Computed values

At the DFT (r2SCAN) level, the point defect Si_Ga in A15 Nb3Ga [Pm-3n, cubic] (1 of 8 replaced) (remark: doubtful: it includes the strain energy of another functional's geometry) shows a substitution energy of -0.6 eV. At the DFT-PBE level, Fe substituting for Sn in SnGeSe4 [I-4] (1 in 5) shows a substitution energy of 1.3 eV.